Q: What does r2SCAN+rVV10 give for the reaction [C4H10N]* + HfCl4 → Cl* + [C4H10N]HfCl3 at a full inhibitor layer of butylamine (bound by BuNH2 → C4H10N* + ½ H2; 6.1 per nm²), less one molecule per cell, on bare Cu(111) slab (slab cell with a surface area of 1.48 nm²)?
A: The interatomic distance between the reacting hafnium and nitrogen atoms at the transition state is 1.99 Å, the interatomic distance between the reacting hafnium and chlorine atoms at the transition state is 3.47 Å and the interatomic distance between the reacting chlorine and copper atoms at the transition state is 2.44 Å.